First-principles data

[GGA-PBEsol] gallium aluminum nitride Ga5AlN6 [Cm, #8]: theoretical width of the largest electronic gap close to E_F = 2.215 eV, theoretical energy gap between occupied and unoccupied states = 2.215 eV
[GGA-PBE] Al3P2As [P1], S substituting for As (site 1 of 2), 1 in 4: substitution energy = 0.04 eV
[GGA-PBE] YCuAs2 [P4/nmm], (100) surface, 5.8 Å film: E_vac − E_F = 4.21 eV
[HSEsol] diamond cubic Si [Fd-3m], (111) surface, 15.8 Å film, hydrogen-capped: CBM depth below vacuum = 3.66 eV
[B3LYP] AlIn2Ga2P3As2 [Cm, #8]: theoretical VBM–CBM gap = 1.67 eV
[GGA-PBEsol] BiSbSe2Te [R3m, #160] (remark: doubtful: it includes the strain energy of another functional's geometry): E_form = -0.23 eV/atom
[DFT-LDA] TiPBr [P3m1] (remark: doubtful): conduction-band effective mass = 1.13 mₑ
[PET-OMat-S (machine-learned potential)] GaAlNP [P3m1, #156]: shear modulus (VRH average) = 55.07 GPa, Young's modulus (Voigt–Reuss–Hill average) = 140.5 GPa, single-crystal elastic constant C11 = 169.1 GPa, single-crystal elastic constant C12 = 57.44 GPa, single-crystal elastic constant C13 = 69.85 GPa, single-crystal elastic constant C33 = 218.4 GPa
[GGA-PBE] molybdenum nitride MoN [P6_3/mmc, #194], Mn atom occupying a Mo lattice site (site 2 of 2), 1 in 16: length of lattice vector a = 2.858 angstrom, c-axis lattice parameter = 11.38 angstrom, average distance from the dopant site to its 6 nearest neighbors = 2.224 angstrom, change in cell volume per atom = -0.444 %
[PBEsol+D3(BJ)] calcium oxide CaO [I4/mmm, #139], neutral H at an interstitial site, under +3% of biaxial strain in the (001) plane, 32-atom cell, O-rich (remark: doubtful: it includes the strain energy of another functional's geometry): defect formation energy = 2.29 eV
[HSEsol] ScInN2 [P3m1], (11-20) surface, 3.5 Å film: theoretical lowest direct band-gap energy E_dir = 2.647 eV
[r²SCAN+rVV10] Ge (001), 7.1 Å film, hydrogen-capped: CBM depth below vacuum = 3.29 eV
[r²SCAN] Pb2SeTe [P4mm, #99]: atomic volume = 32.7 Å³/atom
[GGA-PBEsol] hafnium titanium oxide HfTiO4 [P2/c, #13], (001) face, 5.1 Å film: mean nearest-neighbour (NN) spacing = 1.914 angstrom, geometric slab thickness excluding atomic radii = 3.526 angstrom, minimum atomic pair distance r_min = 1.808 angstrom
[r²SCAN+D3(BJ)] Ga3Te2Se [Cm, #8], nanosheet, 1 layer (remark: doubtful): CBM depth below vacuum = 3.65 eV
[PBE+D3(BJ)] NbWSSe3 [P3m1, #156], neutral S interstitial, 24-atom cell: density of states N(E) averaged over approximately E_F ± 0.4 eV = 0.297 states/eV per atom